First-principles data

r²SCAN+rVV10 run on Pt2BiSb in P-6m2, (11-20) surface finished: surface energy = 0.90 J/m2
r²SCAN+rVV10 run on WSe7F48 in R-3, (10-17) slab finished: surface energy = 0.11 J/m2